crystal; space group; case; functional; density of states within about 0.2 eV of the Fermi level [states/eV per atom]
SbSrY; I4/mmm; (001) face, slab thickness = 8.6 Å; DFT (PBEsol); 1.190